First-principles data

gas-phase ion-pair formation e⁻ + Ta(NtBu)(NMe2) → Ta(NMe2)⁻ + NtBu⁺ (rearranged) + e⁻ / r2SCAN-D4//ωB97X-D3(BJ) (remark: not checked against measurements) / thermochemical threshold Eth(0 K): 11.46 eV